First-principles data

| crystal | space group | system | functional | remark | result |
|---|---|---|---|---|---|
| Co_6 on the (101) surface of α-cristobalite SiO₂ bearing 4.9 Cl atoms per nm² | - | most stable cluster geometry obtained, surface reaction not included | rev-vdW-DF2 | the same calculation in r2SCAN+rVV10 missed its lab check; an atom lies within the surface; includes the cost of raising sunken adatoms to the surface; rests on an intact structure that is metastable against reacting with the surface | cluster binding energy per atom vs. separated adatoms on the surface (positive = bound) 1.87 eV; energy cost of splitting off one atom as an isolated adatom 3.44 eV |
| monoclinic hafnium dioxide | P2₁/c | carbon–tungsten complex (C_O–W_Hf), charge +1, spin 1/2, on the O site with 4 Hf at a mean 2.20 Å, about C1 symmetry, nucleus: Hf with 6 O at 2.02 to 2.29 Å and 1 C at 2.33 Å, 2.33 Å from the atom with the most spin | HSE06 | hardly checked against measurements for such a metal; this charge is never the stable one; the isotropic part lacks core polarization | isotropic component of the ¹⁷⁷Hf hyperfine tensor 21.1 MHz; dipolar ¹⁷⁷Hf hyperfine coupling constant T (A∥ = a_iso + 2T) 3.47 MHz |
| p(2×2)-reconstructed Si(100) (initially bare, buckled dimers) after an uptake of 13.5 F atoms nm⁻² | - | one impact of a neutral 75 eV Ar atom, normal incidence, aimed at a point 0.1 Å from the middle of the widest gap between the top atoms, trajectory passing 1.44 Å from F 0.5 Å below the top and 0.89 Å from Si 3.5 Å below the top, slab at 0 K, depth measured down from the host's highest atom, negative above it | r²SCAN molecular dynamics | one trajectory, not a mean | nearest-neighbor distance of the projectile at t = 21.5 fs 1.90 Å; nearest-neighbor distance of the projectile at t = 25.1 fs 2.08 Å; nearest-neighbor distance of the projectile at t = 32 fs 1.29 Å; nearest-neighbor distance of the projectile at t = 49.4 fs 2.23 Å; nearest-neighbor distance of the projectile at t = 166.3 fs 2.81 Å; nearest-neighbor distance of the projectile at t = 343.3 fs 2.83 Å |